Simulation summary

Task: estimate the r²SCAN with spin–orbit coupling result for ThCaRb2O4 (P2/m).
Answer: VB spin splitting 0.00 meV, valence-band spin-splitting constant 0.00 eV Å, SOC-induced conduction-band spin splitting 0.00 meV and coefficient α of the linear-in-k spin splitting in the conduction band 0.00 eV Å

Task: estimate the r²SCAN with spin–orbit coupling result for Li2Cu2ThSe4 (C2/m).
Answer: VB spin splitting 0.00 meV, valence-band spin-splitting constant 0.00 eV Å, SOC-induced conduction-band spin splitting 0.00 meV and coefficient α of the linear-in-k spin splitting in the conduction band 0.00 eV Å

Q: What does r²SCAN with spin–orbit coupling give for potassium orthonitrate (Pnma)?
A: The VB spin splitting is 0.00 meV, the valence-band spin-splitting constant is 0.00 eV Å, the SOC-induced conduction-band spin splitting is 0.00 meV and the coefficient α of the linear-in-k spin splitting in the conduction band is 0.00 eV Å.

Q: What does r²SCAN with spin–orbit coupling give for Cs3B6H12Se4Br (P63mc)?
A: The VB spin splitting is 0.00 meV and the SOC-induced conduction-band spin splitting is 4 meV.

Task: estimate the r²SCAN with spin–orbit coupling result for C10H10HgI2N4 (P-1).
Answer: VB spin splitting 0.00 meV, valence-band spin-splitting constant 0.00 eV Å, SOC-induced conduction-band spin splitting 0.00 meV and coefficient α of the linear-in-k spin splitting in the conduction band 0.00 eV Å

Task: estimate the r²SCAN with spin–orbit coupling result for SnBeTl2Te4 (I-42m).
Answer: VB spin splitting 0.00 meV and SOC-induced conduction-band spin splitting 230 meV

Q: What does r²SCAN with spin–orbit coupling give for V2ZrPbO8 (P-3m1)?
A: The VB spin splitting is 0.00 meV, the valence-band spin-splitting constant is 0.00 eV Å, the SOC-induced conduction-band spin splitting is 0.00 meV and the coefficient α of the linear-in-k spin splitting in the conduction band is 0.00 eV Å.

Task: estimate the r²SCAN with spin–orbit coupling result for Tl3AsS3 (R3m).
Answer: VB spin splitting 0.00 meV, SOC-induced conduction-band spin splitting 6 meV and coefficient α of the linear-in-k spin splitting in the conduction band 0.21 eV Å

Q: What does r²SCAN with spin–orbit coupling give for TlIn4Cl5 (I4/m)?
A: The VB spin splitting is 0.00 meV, the valence-band spin-splitting constant is 0.00 eV Å, the SOC-induced conduction-band spin splitting is 0.00 meV and the coefficient α of the linear-in-k spin splitting in the conduction band is 0.00 eV Å.

Task: estimate the r²SCAN with spin–orbit coupling result for C14H23NO2 (P-1).
Answer: VB spin splitting 0.00 meV, valence-band spin-splitting constant 0.00 eV Å, SOC-induced conduction-band spin splitting 0.00 meV and coefficient α of the linear-in-k spin splitting in the conduction band 0.00 eV Å

Task: estimate the r²SCAN with spin–orbit coupling result for C11H15N5O3S (P21).
Answer: VB spin splitting 0.00 meV and SOC-induced conduction-band spin splitting 0.00 meV

Q: What does r²SCAN with spin–orbit coupling give for C16H30Si2 (P-1)?
A: The VB spin splitting is 0.00 meV, the valence-band spin-splitting constant is 0.00 eV Å, the SOC-induced conduction-band spin splitting is 0.00 meV and the coefficient α of the linear-in-k spin splitting in the conduction band is 0.00 eV Å.

Task: estimate the r²SCAN with spin–orbit coupling result for C13H11F6N4P (P21/m).
Answer: VB spin splitting 0.00 meV, valence-band spin-splitting constant 0.00 eV Å, SOC-induced conduction-band spin splitting 0.00 meV and coefficient α of the linear-in-k spin splitting in the conduction band 0.00 eV Å

Task: estimate the r²SCAN with spin–orbit coupling result for Bi2Ca2Ra2O (I4/mmm).
Answer: VB spin splitting 0.00 meV, valence-band spin-splitting constant 0.00 eV Å, SOC-induced conduction-band spin splitting 0.00 meV and coefficient α of the linear-in-k spin splitting in the conduction band 0.00 eV Å

Q: What does r²SCAN with spin–orbit coupling give for CeBaBr6 (Cc)?
A: The VB spin splitting is 4 meV, the valence-band spin-splitting constant is 0.08 eV Å and the SOC-induced conduction-band spin splitting is 3 meV.

Task: estimate the r²SCAN with spin–orbit coupling result for C15H13ClN2S (P-1).
Answer: VB spin splitting 0.00 meV, valence-band spin-splitting constant 0.00 eV Å, SOC-induced conduction-band spin splitting 0.00 meV and coefficient α of the linear-in-k spin splitting in the conduction band 0.00 eV Å